Task: estimate the B3LYP-D4/C-PCM result for the second transition state in the aqueous cleavage of the Ge-N bond of Ge(OH)3-NHGe(OH)3 (a cluster model of the oxidised surface of a nitride of Ge) by H2O2 (keeping its O-O bond) (3 further explicit waters, etchant at 1 mol/L, associative path; at this point: H transfer).
Answer: Ge-N distance (bond to the leaving group) 1.928 Å and magnitude of the imaginary frequency 804 cm-1

Task: estimate the B3LYP-D4/C-PCM result for the first transition state in the aqueous cleavage of the Ge-N bond of Ge(OH)3-NH2 (a cluster model of the oxidised surface of a nitride of Ge) by HF with H3O⁺ (3 further explicit waters, etchant at 1 mol/L, its parts already together, associative path; at this point: Ge-F forms and H transfer).
Answer: Ge-N distance (bond to the leaving group) 1.958 Å, magnitude of the imaginary frequency 99 cm-1, Ge-F distance (forming bond) 2.580 Å and angle between the forming bond and the bond to the leaving group 171 degrees